GeSi3 (P-4m2), Ag on Ge's site, an ordered alloy by r2SCAN meta-GGA (remark: this charge state isn't settled) -> nearest-neighbor Ag-Si distance (charge state +1) 2.46 Å, Ag dopant offset from the lattice site at q = +1 0.04 Å, nearest-neighbor Ag-Si distance (charge state -1) 2.40 Å, Ag dopant offset from the lattice site at q = -1 0.06 Å